AlGa2P3 in Cm, monoclinic, +1% biaxial strain in the (010) plane | PBEsol+D3(BJ) | directional harmonic mean hole mass ⟨1/mh*⟩⁻¹ 0.298 m0
MgNa4Si2Se6 in C2, monoclinic, -3% uniaxial strain along [100] | MS1 (remark: doubtful) | directional harmonic mean hole mass ⟨1/mh*⟩⁻¹ 1.530 m0